- Co3Ge2O5Cl4 (Cm): r2SCAN+U+rVV10 E_form -1.41 eV/atom
- tetragonal KMn4Ir2As2 (P4/mmm): DFT-r2SCAN E_form -0.52 eV/atom
- La23RuO26(O2)11 (Pm): DFT-r2SCAN E_form -3.03 eV/atom
- rhombohedral Zr8O2N7 (R-3m): DFT-r2SCAN E_form -2.06 eV/atom
- tetragonal Li2SnBr6 (P42/mnm): DFT-r2SCAN E_form -1.16 eV/atom
- tetragonal YSi3 (I4/mmm): DFT-r2SCAN E_form -0.32 eV/atom
- rhombohedral CoZr7Br6 (R-3): DFT-r2SCAN E_form -0.83 eV/atom
- triclinic Bi4MgO8 (P-1): DFT-r2SCAN E_form -1.38 eV/atom
- CuHgBeAlTe4 (P2221): r2SCAN+rVV10 E_form -0.34 eV/atom
- triclinic Ba32Ga12O (P1): DFT-r2SCAN E_form -0.38 eV/atom
- rhombohedral Ca2In(OH)S3 (R-3m): HSE06+D3 E_form -1.74 eV/atom
- tetragonal K3Nb4W18Bi4 (P4/mmm): r2SCAN+rVV10 E_form 0.01 eV/atom
- orthorhombic CaRh3Si2 (Imma): DFT-r2SCAN E_form -0.99 eV/atom
- trigonal B3S4I (P3121): DFT-r2SCAN E_form -0.43 eV/atom
- orthorhombic Ba2Sr3CaSi2O10 (Pmc21): DFT-HSE06 E_form -3.03 eV/atom
- rhombohedral MoO3 (R3c): DFT-r2SCAN E_form -2.06 eV/atom; vs observed: MoO3 (Pnma): formation enthalpy = -712 kJ/mol (298 K)
- tetragonal SrAg4PdAl4Si4O18 (I41/amd): DFT-r2SCAN E_form -2.30 eV/atom
- monoclinic NbTe2 (C2/m): r2SCAN+rVV10 E_form -0.55 eV/atom
- monoclinic KSc30Se45 (C2/m): DFT-r2SCAN E_form -1.93 eV/atom
- rhombohedral BaYbS2 (R-3m): r2SCAN+rVV10 E_form -2.42 eV/atom
- Zr3Ir3SiP2 (Pnma): DFT-r2SCAN E_form -1.25 eV/atom
- orthorhombic Rb4SrLa2HfO8 (Cmce): r2SCAN+rVV10 E_form -2.84 eV/atom
- hexagonal Rb2C9 (P6/mmm): DFT-r2SCAN E_form 0.02 eV/atom
- tetragonal BaZrN2 (P4/nmm): DFT-PBEsol E_form -1.41 eV/atom
- cubic Ta2ReCo (Fm-3m): DFT-r2SCAN E_form -0.32 eV/atom
- Na2ScIO6 (R-3): DFT-r2SCAN E_form -1.81 eV/atom
- rhombohedral Mg2AlB5 (R-3m): DFT-r2SCAN E_form -0.17 eV/atom
- Mg2TiO4 (P2/c): DFT-r2SCAN E_form -3.15 eV/atom; vs observed: Mg2TiO4 (Fd-3m): formation enthalpy = -2164 kJ/mol (298 K)
- HfV2Ga4 (I4/mmm): DFT-r2SCAN E_form -0.44 eV/atom
- Li2CuPO4 (Pmn21): DFT-HSE06 E_form -2.09 eV/atom
- rhombohedral LiMo3Re3Te8 (R3): r2SCAN+rVV10 E_form -0.30 eV/atom
- orthorhombic ordered Ga0.75Al0.25N (Cmc21): DFT-HSE06 E_form -0.79 eV/atom